Relaxed structures from a DFT study of S on N's site at the threading mixed (a+c) dislocation in AlN (P63mc)

They can include metastable forms and reference structures, such as a clean host or a free molecule. Learned potentials proposed many of the starting structures, and made any amorphous part.

The defect in the dipole's cell (Al336N335S, charge -1), relaxed in r2SCAN:
672
Lattice="18.421 -18.8895 1.8583 18.7425 18.8895 -2.6399 0 0 9.9566" pbc="T T T"
N 21.322 8.982 -1.515
N 22.911 11.653 -1.525
Al 27.491 7.231 -1.393
N 16.737 11.738 -1.445
N 19.855 11.695 -1.398
Al 25.944 9.85 -1.255
Al 13.516 9.917 -1.184
N 18.566 14.416 -1.173
N 21.609 14.374 -1.243
N 15.493 14.483 -1.181
Al 24.438 7.206 -1.073
Al 26.07 4.575 -1.042
Al 15.116 7.203 -1.009
Al 22.882 9.871 -0.985
Al 24.474 12.518 -0.998
Al 18.261 7.219 -0.883
Al 21.37 7.203 -0.906
Al 16.665 9.924 -0.931
Al 19.795 9.896 -0.874
Al 15.187 12.66 -0.878
N 20.435 17.104 -0.924
N 17.363 17.172 -0.882
Al 27.884 2.02 -0.78
Al 16.833 4.52 -0.805
Al 19.955 4.523 -0.776
Al 23.034 4.521 -0.848
Al 18.326 12.604 -0.751
Al 21.424 12.57 -0.793
Al 24.831 1.853 -0.696
Al 29.609 -0.526 -0.558
Al 34.546 1.067 -0.574
Al 31.396 1.281 -0.647
Al 18.672 1.825 -0.591
Al 21.756 1.823 -0.621
Al 26.633 -0.792 -0.452
Al 17.07 15.344 -0.495
Al 20.13 15.289 -0.52
N 31.885 4.7 -0.26
Al 18.945 18.019 -0.216
Al 9.45 0.453 -0.066
Al 33.42 3.729 -0.054
Al 28.472 -3.382 -0.037
N 7.098 4.404 -0.016
Al 6.568 0.778 0.07
Al 3.517 0.87 0.091
Al 13.178 -3.682 0.24
N 8.827 7.073 0.278
Al 5.436 3.533 0.398
N 28.988 4.636 0.353
N 10.387 9.862 0.389
N 10.377 4.258 0.47
N 27.443 7.245 0.487
Al 30.367 -6.328 0.553
N 8.733 -4.673 0.649
Al 8.624 3.427 0.601
N 11.964 7.099 0.632
N 25.903 9.878 0.63
Al 11.769 -6.377 0.72
Al 7.188 6.194 0.69
N 13.529 9.908 0.736
N 7.183 -7.282 0.808
Al 30.566 3.873 0.764
N 26.056 4.554 0.84
N 24.417 7.209 0.814
Al 29.022 6.393 0.912
N 15.131 7.186 0.905
N 22.857 9.888 0.907
N 24.423 12.559 0.889
Al 10.258 -9.026 0.992
Al 10.283 -3.877 1.015
N 32.737 -1.479 1.046
N 13.677 4.408 0.954
N 23.041 4.51 1.045
Al 10.362 6.113 1.025
N 18.271 7.213 1.021
N 21.367 7.203 0.99
N 16.669 9.929 0.98
N 19.786 9.908 1.025
N 15.166 12.666 1.028
N 27.925 1.946 1.106
N 16.853 4.497 1.103
N 19.97 4.51 1.125
Al 27.476 9 1.057
N 21.387 12.599 1.104
Al 8.752 -6.42 1.219
N 5.85 -4.582 1.19
Al 32.478 -3.313 1.199
N 24.852 1.827 1.202
Al 11.935 8.958 1.163
N 18.299 12.625 1.153
N 29.574 -0.566 1.323
N 34.533 1.082 1.329
N 31.411 1.405 1.253
N 12.501 1.612 1.325
N 15.601 1.766 1.306
N 18.691 1.806 1.31
N 21.775 1.807 1.279
Al 25.986 6.341 1.318
Al 13.552 11.739 1.338
N 26.637 -0.831 1.442
Al 27.632 3.74 1.4
Al 13.558 6.257 1.405
Al 24.413 8.982 1.385
N 20.055 15.329 1.376
N 16.954 15.376 1.396
N 7.812 -1.973 1.513
N 20.5 -0.901 1.507
N 23.574 -0.895 1.473
Al 12.158 3.441 1.533
Al 22.929 6.307 1.547
Al 15.083 9.017 1.458
N 4.757 -1.837 1.633
N 11.322 -1.333 1.636
N 14.346 -0.992 1.632
N 17.424 -0.913 1.556
Al 24.613 3.634 1.632
Al 16.716 6.318 1.594
Al 19.838 6.317 1.636
Al 18.223 9.021 1.595
Al 21.336 8.992 1.568
Al 16.698 11.738 1.64
Al 22.92 11.651 1.564
N 22.332 -14.389 1.721
N 19.224 -14.325 1.749
Al 7.404 -3.753 1.749
N 19.218 -3.609 1.734
N 22.296 -3.614 1.689
N 25.391 -3.594 1.699
Al 34.337 -0.749 1.712
Al 15.319 3.587 1.709
Al 21.544 3.615 1.742
Al 19.837 11.692 1.683
N 18.885 18.062 1.682
Al 31.335 -0.513 1.805
N 9.421 0.484 1.796
Al 26.455 0.995 1.845
Al 18.447 3.619 1.767
N 33.393 3.799 1.815
Al 21.569 14.358 1.841
Al 15.279 14.485 1.811
N 16.164 -14.254 1.917
N 20.933 -11.685 1.874
N 24.074 -11.746 1.918
N 22.536 -9.026 1.913
N 20.919 -6.317 1.851
N 24.034 -6.329 1.863
N 16.162 -3.63 1.858
N 28.513 -3.472 1.866
Al 23.356 0.921 1.909
Al 29.556 1.335 1.892
Al 18.475 14.404 1.892
Al 18.868 -17.962 1.99
N 17.838 -11.639 1.986
N 19.423 -8.99 1.954
N 25.675 -9.049 2.014
N 17.832 -6.305 1.954
N 27.18 -6.298 1.996
Al 4.428 -3.645 2.013
N 6.576 0.817 1.96
Al 14.125 0.838 2.005
N 3.533 0.898 1.989
Al 17.189 0.903 1.98
Al 20.269 0.912 1.955
N 16.341 -8.975 2.138
N 13.151 -3.757 2.106
Al 22.075 -1.797 2.146
Al 25.162 -1.766 2.126
Al 28.259 -1.632 2.123
Al 33.042 2.016 2.066
Al 20.387 17.08 2.15
Al 20.741 -15.293 2.235
N 14.775 -6.34 2.189
Al 19 -1.798 2.19
Al 11.179 0.523 2.179
Al 17.307 17.135 2.199
Al 17.682 -15.232 2.331
N 14.772 -11.598 2.269
Al 20.781 -4.507 2.349
Al 23.874 -4.503 2.338
Al 15.938 -1.821 2.277
Al 9.494 -1.485 2.343
Al 6.364 -1.019 2.299
N 5.457 3.567 2.305
Al 22.471 -12.621 2.425
N 30.392 -6.258 2.435
Al 17.724 -4.504 2.443
Al 27 -4.443 2.409
Al 12.898 -1.969 2.399
Al 3.273 -0.923 2.371
Al 19.376 -12.575 2.465
Al 20.974 -9.904 2.505
Al 24.09 -9.942 2.532
N 13.267 -8.972 2.463
Al 19.392 -7.2 2.514
Al 22.483 -7.218 2.463
Al 25.613 -7.215 2.539
N 8.643 3.435 2.495
N 30.427 3.726 2.533
Al 17.897 -9.877 2.625
N 11.717 -6.344 2.599
N 7.209 6.205 2.598
Al 16.32 -12.527 2.665
N 11.727 -11.597 2.691
Al 27.227 -9.977 2.709
Al 16.339 -7.201 2.695
Al 14.714 -4.552 2.655
Al 8.202 1.593 2.658
Al 5.123 1.739 2.675
Al 2.046 1.803 2.692
Al 28.743 -7.187 2.788
N 10.153 -3.66 2.785
Al 31.967 4.615 2.85
N 28.961 6.357 2.793
N 8.811 8.878 2.766
Al 14.84 -9.851 2.896
N 10.207 -8.998 2.873
N 10.414 6.11 2.948
N 27.428 8.975 2.941
Al 13.296 -7.211 3.021
Al 30.406 -4.396 2.998
Al 7.097 4.364 3.049
Al 13.301 -12.473 3.071
N 8.695 -6.364 3.098
Al 11.709 -4.558 3.114
N 32.156 -3.465 3.063
N 11.963 8.941 3.083
N 25.931 6.31 3.204
N 13.543 11.763 3.232
Al 11.789 -9.857 3.284
N 27.531 3.671 3.266
N 13.587 6.24 3.315
Al 8.79 7.056 3.343
N 24.376 8.965 3.273
N 12.142 3.447 3.425
N 22.889 6.284 3.442
N 15.099 9.019 3.369
Al 10.267 -7.253 3.466
N 24.548 3.596 3.524
Al 29.107 4.607 3.48
N 16.712 6.305 3.5
N 19.814 6.301 3.536
N 18.22 9.024 3.498
N 21.318 8.986 3.463
Al 10.328 9.83 3.479
N 22.906 11.656 3.453
N 16.705 11.773 3.55
N 7.299 -3.665 3.614
N 34.249 -0.757 3.59
N 15.299 3.564 3.616
N 21.497 3.586 3.641
Al 10.413 4.287 3.554
Al 27.492 7.227 3.586
N 19.843 11.704 3.582
N 31.299 -0.554 3.673
N 26.402 0.956 3.747
N 18.413 3.594 3.671
Al 11.947 7.117 3.694
Al 25.943 9.849 3.724
N 21.594 14.378 3.733
N 15.368 14.594 3.734
Al 8.848 -4.63 3.769
N 23.304 0.886 3.81
N 29.508 1.28 3.777
Al 13.499 9.944 3.814
N 18.524 14.435 3.788
N 18.879 -17.936 3.893
Al 7.228 -7.264 3.907
N 4.351 -3.597 3.903
N 14.098 0.801 3.9
N 17.153 0.869 3.879
N 20.224 0.879 3.856
N 33.022 2.044 3.942
Al 26.07 4.575 3.935
Al 24.437 7.206 3.906
N 22.027 -1.83 4.047
N 25.111 -1.799 4.03
N 28.198 -1.675 4.013
Al 13.653 4.456 4.016
Al 15.111 7.21 3.972
Al 16.651 9.945 4.048
Al 22.88 9.872 3.993
Al 24.472 12.519 3.98
N 20.424 17.11 4.049
N 20.756 -15.267 4.138
N 18.954 -1.832 4.088
Al 32.64 -1.672 4.115
N 11.159 0.552 4.053
Al 23.033 4.522 4.13
Al 18.257 7.226 4.095
Al 21.368 7.206 4.072
Al 19.79 9.903 4.103
Al 15.143 12.748 4.1
N 17.348 17.194 4.1
N 17.681 -15.207 4.224
N 20.735 -4.533 4.247
N 23.814 -4.533 4.242
N 15.894 -1.861 4.172
N 9.435 -1.379 4.243
N 6.304 -0.962 4.201
Al 27.883 2.015 4.193
Al 16.831 4.523 4.173
Al 19.953 4.526 4.203
Al 18.314 12.621 4.228
Al 21.419 12.573 4.185
N 22.478 -12.602 4.327
Al 5.853 -4.601 4.289
N 17.674 -4.535 4.336
N 26.871 -4.499 4.296
N 12.878 -2.025 4.277
N 3.213 -0.874 4.27
Al 31.386 1.238 4.316
Al 24.827 1.854 4.281
N 19.371 -12.557 4.36
N 20.962 -9.9 4.403
N 24.09 -9.943 4.438
N 19.359 -7.212 4.409
N 22.459 -7.232 4.365
N 25.593 -7.242 4.448
Al 29.566 -0.529 4.444
Al 34.491 0.989 4.386
Al 12.503 1.681 4.396
Al 15.585 1.799 4.381
Al 18.67 1.826 4.387
Al 21.752 1.825 4.357
N 17.871 -9.871 4.517
N 14.648 -4.589 4.538
Al 26.607 -0.794 4.529
N 8.151 1.66 4.549
Al 20.114 15.295 4.452
Al 17.025 15.365 4.479
Al 17.397 -17.017 4.625
N 16.302 -12.505 4.55
N 16.292 -7.217 4.583
Al 7.753 -2.046 4.613
Al 17.408 -0.888 4.635
Al 20.479 -0.883 4.585
Al 23.549 -0.873 4.552
N 2 1.847 4.59
N 5.083 1.789 4.573
N 28.695 -7.293 4.672
N 29.844 -4.59 4.729
Al 4.715 -1.867 4.711
Al 11.292 -1.212 4.732
Al 14.332 -0.949 4.709
N 31.878 4.668 4.714
Al 19.254 -14.366 4.834
Al 22.348 -14.421 4.796
N 14.799 -9.859 4.781
Al 19.2 -3.592 4.815
Al 22.262 -3.597 4.768
Al 25.324 -3.571 4.789
Al 28.347 -3.477 4.793
Al 18.942 18.026 4.769
N 13.255 -12.492 4.947
N 13.237 -7.239 4.905
Al 20.908 -6.306 4.93
Al 24.006 -6.316 4.934
Al 16.16 -3.605 4.945
Al 9.447 0.454 4.913
Al 33.419 3.698 4.917
Al 16.218 -14.303 5.009
Al 24.066 -11.76 4.988
Al 20.944 -11.701 4.954
Al 19.432 -8.991 5.036
Al 22.528 -9.025 4.988
Al 17.836 -6.294 5.039
N 11.623 -4.639 4.981
Al 6.563 0.778 5.048
N 7.097 4.405 4.964
Al 17.87 -11.657 5.074
Al 25.65 -9.05 5.08
Al 27.126 -6.274 5.059
Al 3.507 0.869 5.069
N 11.741 -9.881 5.165
Al 16.366 -8.977 5.229
Al 13.177 -3.682 5.218
N 10.209 -7.285 5.345
Al 30.233 -6.359 5.308
Al 14.795 -6.322 5.284
N 29.018 4.606 5.342
N 8.826 7.078 5.26
Al 14.826 -11.627 5.366
Al 5.433 3.533 5.376
N 10.375 9.881 5.394
N 10.378 4.262 5.45
N 27.452 7.234 5.464
Al 13.31 -8.989 5.558
N 8.73 -4.673 5.628
Al 8.624 3.429 5.581
N 11.965 7.112 5.61
N 25.908 9.872 5.608
Al 11.769 -6.378 5.699
Al 7.188 6.196 5.67
N 13.514 9.976 5.726
Al 11.789 -11.63 5.791
N 7.181 -7.282 5.787
Al 30.59 3.79 5.766
N 26.059 4.554 5.816
N 24.42 7.206 5.792
N 13.677 4.413 5.932
Al 29.032 6.373 5.885
N 15.124 7.203 5.883
N 22.861 9.884 5.885
N 24.43 12.555 5.867
Al 10.259 -9.028 5.971
Al 10.281 -3.879 5.992
N 32.718 -1.457 5.992
N 23.041 4.51 6.023
Al 10.364 6.12 6.003
N 18.269 7.216 5.998
N 21.368 7.201 5.968
Al 27.48 8.992 6.034
N 16.668 9.94 5.954
N 19.789 9.902 6.002
N 15.175 12.742 6.014
N 27.921 1.945 6.08
N 16.85 4.502 6.08
N 19.969 4.511 6.102
Al 11.937 8.982 6.137
N 18.319 12.623 6.132
N 21.397 12.595 6.082
Al 8.751 -6.421 6.197
N 5.844 -4.58 6.168
N 31.375 1.476 6.202
N 24.847 1.83 6.18
N 29.559 -0.535 6.322
N 34.514 1.099 6.283
N 12.501 1.614 6.303
N 15.601 1.768 6.284
N 18.69 1.807 6.289
N 21.772 1.808 6.257
Al 25.989 6.339 6.296
Al 13.48 11.881 6.282
N 20.123 15.332 6.348
N 26.615 -0.815 6.42
Al 27.634 3.737 6.372
Al 13.557 6.265 6.383
Al 15.072 9.046 6.427
Al 24.416 8.979 6.363
N 17.149 15.387 6.373
N 17.343 -16.986 6.516
N 7.81 -1.972 6.491
N 17.423 -0.913 6.535
N 20.497 -0.901 6.485
N 23.566 -0.893 6.451
Al 12.158 3.444 6.51
Al 22.93 6.306 6.525
Al 21.338 8.989 6.545
Al 22.927 11.646 6.542
Al 32.43 -3.236 6.627
N 4.752 -1.835 6.61
N 11.322 -1.332 6.614
N 14.345 -0.992 6.611
Al 24.613 3.636 6.611
Al 16.712 6.325 6.571
Al 19.837 6.318 6.613
Al 18.221 9.024 6.57
Al 16.696 11.747 6.599
N 22.328 -14.391 6.7
N 19.214 -14.336 6.728
Al 30.137 -4.212 6.658
Al 7.401 -3.753 6.726
N 19.214 -3.609 6.713
N 22.287 -3.613 6.67
N 25.369 -3.587 6.696
N 28.387 -3.419 6.682
Al 34.319 -0.733 6.693
Al 15.318 3.589 6.687
Al 18.445 3.621 6.745
Al 21.543 3.616 6.72
Al 19.847 11.682 6.659
N 18.934 18.077 6.664
N 20.916 -6.318 6.83
N 24.027 -6.328 6.841
N 16.161 -3.63 6.837
Al 31.325 -0.527 6.783
N 9.42 0.486 6.775
Al 26.449 1.004 6.825
N 33.39 3.807 6.791
Al 21.608 14.353 6.819
N 16.157 -14.268 6.892
N 20.929 -11.689 6.853
N 24.073 -11.747 6.898
N 19.421 -8.993 6.933
N 22.534 -9.027 6.891
N 17.83 -6.307 6.933
N 6.574 0.818 6.937
Al 20.267 0.912 6.934
Al 23.354 0.923 6.887
Al 29.545 1.34 6.884
Al 18.582 14.393 6.877
Al 15.528 14.538 6.874
Al 18.849 -17.973 6.971
N 17.834 -11.644 6.965
N 25.674 -9.045 6.993
N 27.16 -6.271 6.974
Al 4.422 -3.644 6.989
Al 14.125 0.839 6.983
N 3.529 0.901 6.966
Al 17.188 0.904 6.958
N 16.339 -8.979 7.117
N 13.152 -3.757 7.084
Al 22.071 -1.796 7.126
Al 25.153 -1.759 7.109
Al 28.237 -1.619 7.066
Al 33.034 2.026 7.052
Al 20.418 17.08 7.129
Al 20.736 -15.297 7.214
N 14.769 -11.609 7.249
N 14.774 -6.341 7.168
N 30.296 -6.178 7.209
Al 18.998 -1.798 7.169
Al 11.179 0.524 7.157
Al 17.358 17.153 7.162
Al 17.668 -15.254 7.304
Al 20.777 -4.508 7.329
Al 23.865 -4.505 7.32
Al 15.937 -1.821 7.255
Al 9.494 -1.485 7.321
Al 6.362 -1.018 7.277
Al 3.269 -0.921 7.348
N 5.458 3.57 7.283
Al 19.372 -12.581 7.443
Al 22.469 -12.622 7.404
N 13.267 -8.976 7.441
Al 22.481 -7.219 7.441
Al 17.723 -4.505 7.422
Al 26.995 -4.422 7.389
Al 12.898 -1.969 7.377
Al 20.973 -9.907 7.483
Al 24.09 -9.94 7.509
Al 19.39 -7.202 7.492
Al 25.614 -7.209 7.512
N 8.643 3.438 7.473
N 30.43 3.738 7.545
Al 16.318 -12.538 7.643
Al 17.895 -9.881 7.604
N 11.719 -6.346 7.577
Al 14.714 -4.553 7.634
Al 8.201 1.595 7.636
N 7.215 6.214 7.578
N 11.73 -11.606 7.668
Al 27.225 -9.967 7.695
Al 16.338 -7.204 7.673
Al 28.773 -7.125 7.735
Al 5.122 1.741 7.653
Al 2.044 1.807 7.67
N 10.157 -3.662 7.761
Al 31.968 4.63 7.831
N 28.959 6.364 7.766
Al 14.839 -9.859 7.873
N 10.21 -9.003 7.851
N 10.416 6.115 7.925
N 27.428 8.976 7.917
Al 13.298 -12.498 8.044
Al 13.297 -7.214 8
Al 7.098 4.369 8.027
N 8.699 -6.367 8.075
Al 11.711 -4.559 8.091
N 11.975 8.943 8.054
N 27.527 3.67 8.239
N 25.932 6.31 8.183
N 13.578 11.749 8.229
Al 11.791 -9.865 8.262
N 13.588 6.24 8.294
Al 8.798 7.07 8.32
N 15.114 9.008 8.339
N 24.378 8.964 8.251
Al 10.27 -7.257 8.443
N 32.827 -3.066 8.366
N 12.141 3.449 8.402
Al 29.092 4.62 8.45
N 22.891 6.282 8.42
Al 10.363 9.87 8.438
N 24.549 3.595 8.503
Al 10.412 4.289 8.53
N 16.716 6.3 8.476
N 19.818 6.298 8.513
N 18.231 9.013 8.475
N 7.309 -3.667 8.59
N 34.385 -0.605 8.577
N 31.363 -0.48 8.649
N 15.299 3.564 8.594
N 18.415 3.592 8.649
N 21.498 3.584 8.619
Al 8.855 -4.632 8.745
N 26.408 0.959 8.728
Al 11.947 7.117 8.67
N 20.227 0.878 8.835
N 23.309 0.884 8.789
N 29.515 1.297 8.77
N 18.872 -17.93 8.871
Al 7.233 -7.269 8.884
N 4.376 -3.598 8.878
N 14.099 0.802 8.878
N 17.154 0.868 8.857
N 33.038 2.085 8.94
N 22.038 -1.83 9.027
N 25.133 -1.795 9.012
N 28.23 -1.674 8.977
N 11.161 0.552 9.031
Al 13.653 4.455 8.993
N 20.755 -15.265 9.115
N 18.959 -1.832 9.067
Al 32.815 -1.467 9.109
N 17.677 -15.204 9.196
N 20.751 -4.532 9.227
N 23.86 -4.53 9.223
N 15.897 -1.861 9.151
N 9.44 -1.38 9.221
N 6.314 -0.962 9.178
N 3.235 -0.871 9.247
N 19.372 -12.555 9.337
N 22.481 -12.598 9.305
N 22.473 -7.227 9.344
Al 5.868 -4.605 9.266
N 17.68 -4.534 9.314
N 27.035 -4.454 9.313
N 12.88 -2.024 9.255
N 20.966 -9.897 9.381
N 24.099 -9.934 9.416
N 19.364 -7.21 9.387
N 25.631 -7.221 9.428
Al 12.503 1.682 9.374
Al 15.586 1.798 9.359
N 16.303 -12.503 9.528
N 17.873 -9.87 9.495
N 14.651 -4.588 9.517
Al 23.562 -0.875 9.532
N 8.155 1.66 9.527
Al 17.386 -17.012 9.596
N 27.25 -9.98 9.608
N 16.295 -7.215 9.561
Al 7.76 -2.048 9.591
Al 17.411 -0.889 9.613
Al 20.485 -0.884 9.564
N 5.09 1.79 9.551
N 2.015 1.854 9.568
N 28.821 -7.176 9.679
Al 22.286 -3.598 9.746
Al 4.73 -1.868 9.689
Al 11.294 -1.212 9.71
Al 14.334 -0.949 9.687
Al 19.252 -14.365 9.81
Al 22.348 -14.419 9.774
N 14.801 -9.856 9.758
S 30.63 -4.184 9.809
Al 19.209 -3.592 9.793
Al 25.386 -3.566 9.76
N 13.256 -12.484 9.921
Al 20.945 -11.699 9.931
N 13.239 -7.238 9.883
Al 20.915 -6.305 9.908
Al 24.025 -6.313 9.915
Al 16.163 -3.605 9.923
Al 16.217 -14.301 9.987
Al 24.069 -11.754 9.967
Al 19.434 -8.99 10.014
Al 22.532 -9.022 9.966
Al 17.839 -6.294 10.017
Al 27.175 -6.263 10.048
N 11.624 -4.638 9.959
Al 17.871 -11.656 10.051
N 11.742 -9.878 10.143
Al 25.66 -9.038 10.062
Al 16.368 -8.975 10.206
Al 14.827 -11.623 10.34
N 10.21 -7.285 10.322
Al 14.796 -6.321 10.262
Al 13.311 -8.987 10.536
Al 11.788 -11.627 10.767
N 17.38 -16.942 11.495
